Calculated properties

Crystal	Space group	Case	Functional	Remark	net magnetic moment μ [μB/atom]
Al₄FeCo₃	P4/mmm, tetragonal	-	TASK	-	0.11
Zn₂MnBa₂As₂O₂	I4/mmm, tetragonal	FM	N12	-	0.49
CuNi	Pm3̄m, cubic	-	LDA	-	0.05
Ni₇Nb	Fm3̄m, cubic	using the NbRh₇ cell parameters	r²SCAN	-	0.28
Pd₂Rh₇Ni	C2, monoclinic	(001)-plane biaxial strain: +1.6%, cell clamped out of plane	HSE06	-	1.16
Mn₆Cd₄TeS₃Se₆	Pm, monoclinic	AFM, alternating (010) planes	HLE17	-	0.00
MoNi₂Te₆	C2/m, monoclinic	-	rVV10	not the ground state; doubtful: the cells may differ in a second way, such as a distortion that only some of them made, so their differences needn't come from the stated change	0.10
CoTiGe	P6̄2m, hexagonal	under 10 GPa	MS2	-	0.28
RuCaO₄	I4₁/amd, tetragonal	-	vdW-DF2	-	0.00
Fe5Pt3	P4/mmm	-	LDA	-	1.80
MnCuO₂	P1̄, triclinic	(001) biaxial strain, ε = +1%	PBEsol	-	0.00
CuCoTi₂	P4/mmm, tetragonal	using the Ti₂CoAu cell parameters	r²SCAN+rVV10	doubtful	0.04